hybrid DFT (HSE06) predicts that K2Si4O9 in P-1 has a calculated band gap of 6.27 eV.
DFT (r2SCAN) gives Ag2CdSiSeS3 in Cm, #8 a calculated band gap of 1.22 eV.
HSE06 with spin-orbit coupling predicts that Cd2GeS4 in I-4 has a calculated band gap of 2.80 eV.
hybrid DFT (HSE06) predicts that CaPo in Fm-3m has a calculated band gap of 2.12 eV.
r²SCAN0 gives Sr3Ga4O9 in P-1 a calculated band gap of 5.79 eV.
In the lab, La2Sn2O7 (Fd-3m) shows an optical gap of 3.93 eV (cubic, hydrothermal powder, 13 nm crystallites, from absorption edge, UV-vis diffuse reflectance). DFT (r2SCAN) predicts that pyrochlore lanthanum stannate has a calculated band gap of 3.51 eV.
DFT (r2SCAN) gives CrNi6Ga in P4/mmm, #123 a calculated band gap of 0.00 eV.
DD-RSH-CAM with spin-orbit coupling predicts that Li2HfO3 in Cmmm has a calculated band gap of 7.48 eV.